First-principles data

cubic BaFeO₃ in Pm-3m, no. 221, neutral vacant O site (Va_O), O-rich; r2SCAN; formation enthalpy: 0.83 eV